formula, symmetry, method, calculated E_gap [eV]
LaPtZn, "P6̄m2, No. 187", r2SCAN+SOC, 0.0